Simulation summary

Calculations on the reaction Hf(MeCp)(NH2)* + H* → Hf(NH2)* + MeCpH* on Hf/N-terminated HfN(100) (MeCpH: 1-methylcyclopentadiene) with RPBE//rev-vdW-DF2 (remark: this method puts whole depositions too far uphill) yield a reaction energy (each species adsorbed separately) of 2.32 eV.
Calculations on the step in which adsorbed CHCCHCHCHCC and adsorbed O react to give adsorbed CCCHCHCHCC and adsorbed OH on Rh(100) with RPBE//rev-vdW-DF2 (remark: not checked against measurements) yield a reaction energy (each species adsorbed separately) of 0.17 eV.
Calculations on the etch step (*Si)SiCl3 + H2O(g) → *SiH + SiCl3(OH)(g) (H2O breaking the last Si-Si back bond; once the site has reacted with 2 Cl2) on Si(100)-(2×1), with one Cl on each dimer atom (1.18 nm² cell) with RPBE//r2SCAN+rVV10 (remark: not checked against measurements; includes the strain of a crowded layer; may include the relief of strain in an etched pit) yield a reaction energy (from the separated reactants to the separated products) of -4.43 eV, a reaction energy (from the separated reactants to the adsorbed products, before desorption) of -4.21 eV and a desorption energy of the gaseous product of -0.21 eV.
With optB88-vdW//rev-vdW-DF2, we obtain for the surface reaction cod* + O* → cyclo[CH2CH2CHCHCH2CHCHCH]* + OH* on the (100) facet of Ir (cod: 1,5-cyclooctadiene) (remark: not checked against measurements) a reaction energy (each species adsorbed separately) of -0.68 eV.